Simulation summary

Compound & Space group & Functional & Theoretical minimum direct band gap [eV] \\
\hline
MgGa$_2$SnN$_4$ & Pmn2$_1$, No. 31 & HSE06 & 2.61 \\